First-principles data

r²SCAN+rVV10 predicts that P-3m1 TiSe2(0001) on P-4m2 AlInAs2(100) [zincblende (110)] has a minimum distance across the interface d_min of 3.25 Å and an interface dipole of 0.255 eV.

r²SCAN+rVV10 predicts that Fm-3m ThN(111) on P-4m2 Ga2AsP(100) [zincblende (110)], fit 4 has a minimum distance across the interface d_min of 2.74 Å and an interface dipole of -0.846 eV.

r²SCAN+rVV10 gives cubic KNiF3(100) with a fcc Cu(100) overlayer a minimum distance across the interface d_min of 2.29 Å and an interface dipole of 0.162 eV.

r²SCAN+rVV10 gives Im-3m Fe(100) on R-3m CuCrO2(1-102) a minimum distance across the interface d_min of 1.92 Å and an interface dipole of 0.0732 eV.

r²SCAN+rVV10 predicts that tetragonal Cu2ZnGeSe4(001) with a fcc Pd(100) overlayer has a minimum distance across the interface d_min of 2.45 Å and an interface dipole of 0.591 eV.

r²SCAN+rVV10 predicts that cubic HfO2(111) with a tetragonal CuAl2(110) overlayer has a minimum distance across the interface d_min of 1.82 Å and an interface dipole of 1.22 eV.

r²SCAN+rVV10 predicts that hexagonal Nd2O3(0001) with an α-Al(111) overlayer has a minimum distance across the interface d_min of 1.83 Å and an interface dipole of 1.06 eV.

r²SCAN+rVV10 gives cubic InAs(110) with a monoclinic TaAs2(100) overlayer a minimum distance across the interface d_min of 2.42 Å and an interface dipole of 0.479 eV.

r²SCAN+rVV10 gives rhombohedral CaCN2(01-12) with a face-centered cubic Ag(100) overlayer a minimum distance across the interface d_min of 2.43 Å and an interface dipole of 1.12 eV.

r²SCAN+rVV10 gives hexagonal YCuO2(10-10) with a hcp Lu(10-10) overlayer a minimum distance across the interface d_min of 2.08 Å and an interface dipole of 0.170 eV.

r²SCAN+rVV10 gives Cmcm ZrGe2(010) on I4mm Pb2ZrTiO6(110) [perovskite (100)] a minimum distance across the interface d_min of 2.12 Å and an interface dipole of 1.22 eV.

r²SCAN+rVV10 predicts that cubic SiGe(110) with a cubic ScPt(110) overlayer has a minimum distance across the interface d_min of 2.43 Å and an interface dipole of -1.04 eV.

r²SCAN+rVV10 gives cubic PbTiO3(100) with a tetragonal MnPd(001) overlayer a minimum distance across the interface d_min of 1.96 Å and an interface dipole of 0.745 eV.

r²SCAN+rVV10 gives orthorhombic ScAlO3(100) with a face-centered cubic Ag(110) overlayer a minimum distance across the interface d_min of 2.26 Å and an interface dipole of 0.156 eV.

r²SCAN+rVV10 predicts that tetragonal BaO2(001) with a hexagonal Mg(0001) overlayer has a minimum distance across the interface d_min of 1.90 Å and an interface dipole of 1.36 eV.

r²SCAN+rVV10 gives Pnma Ru2Si(010) on P42/nmc HfO2(100) a minimum distance across the interface d_min of 1.75 Å and an interface dipole of 1.51 eV.

r²SCAN+rVV10 predicts that monoclinic HfSe3(001) with a fcc Cu(111) overlayer has a minimum distance across the interface d_min of 2.51 Å and an interface dipole of 0.00568 eV.

r²SCAN+rVV10 predicts that rhombohedral Al4C3(0001) with a tetragonal Nb21S8(100) overlayer has a minimum distance across the interface d_min of 2.22 Å and an interface dipole of 0.647 eV.

r²SCAN+rVV10 predicts that α-CdP2(100) with a rhombohedral Ni3Se2(10-11) overlayer has a minimum distance across the interface d_min of 2.21 Å and an interface dipole of 0.426 eV.

r²SCAN+rVV10 predicts that tetragonal Ba2OTe(001) with an orthorhombic CaTi2O4(001) overlayer has a minimum distance across the interface d_min of 2.57 Å and an interface dipole of 0.624 eV.

r²SCAN+rVV10 predicts that rhombohedral TlErS2(0001) with a fcc Cu(111) overlayer has a minimum distance across the interface d_min of 2.65 Å and an interface dipole of 1.21 eV.

r²SCAN+rVV10 gives zircon-type NbBO4(110) with an orthorhombic ZrSi(010) overlayer a minimum distance across the interface d_min of 1.73 Å and an interface dipole of -1.05 eV.

r²SCAN+rVV10 predicts that cubic GaAs(100) with an orthorhombic Cu2GeTe3(010) overlayer has a minimum distance across the interface d_min of 2.35 Å.

r²SCAN+rVV10 gives orthorhombic ScAlO3(100) with a rhombohedral Y2C(10-14) overlayer a minimum distance across the interface d_min of 2.25 Å and an interface dipole of -0.193 eV.

r²SCAN+rVV10 gives trirutile MgTa2O6(101) with an orthorhombic YGe(111) overlayer a minimum distance across the interface d_min of 2.13 Å and an interface dipole of -0.0565 eV.

r²SCAN+rVV10 gives cubic BN(110) with a fcc Au(111) overlayer a minimum distance across the interface d_min of 2.78 Å and an interface dipole of 0.869 eV.

r²SCAN+rVV10 gives hexagonal CaIn2P2(0001) with an orthorhombic Y3Ge4(001) overlayer a minimum distance across the interface d_min of 2.71 Å and an interface dipole of -1.27 eV.

r²SCAN+rVV10 predicts that chalcopyrite CaGeN2(001) with a B2 TbMg(100) overlayer has a minimum distance across the interface d_min of 2.22 Å and an interface dipole of 0.168 eV.

r²SCAN+rVV10 predicts that orthorhombic TaVO5(100) with an orthorhombic PtSi(011) overlayer has a minimum distance across the interface d_min of 1.63 Å and an interface dipole of -0.903 eV.

r²SCAN+rVV10 gives cubic SrN2O6(100) with a TaN(10-11) [P-62m] overlayer a minimum distance across the interface d_min of 1.84 Å and an interface dipole of -1.22 eV.

r²SCAN+rVV10 predicts that orthorhombic antiperovskite Sr3SiO(010) with a cubic LaZn(100) overlayer, fit 3 has a minimum distance across the interface d_min of 2.13 Å and an interface dipole of 1.63 eV.

r²SCAN+rVV10 gives trigonal AgScSe2(10-10) with a monoclinic NbAs2(001) overlayer a minimum distance across the interface d_min of 2.60 Å and an interface dipole of -1.29 eV.